First-principles data

DD-r2SCAN gives the tellurium-sulfur pair (Te_Si–S_Si) in Si (elemental silicon) (net spin 0 μB at charge +2 and 1 μB at charge +1) (remark: such values missed their lab check) a vertical emission energy for radiative capture of an electron by the defect in charge state +2 of 0.38 eV, an optical ionization energy (vertical) for electron detrapping from charge +1 of 0.44 eV, a vertical PL energy, valence band hole captured by the defect at q = +1 of 0.71 eV and an optical ionization energy (vertical) for hole detrapping from charge +2 of 0.76 eV.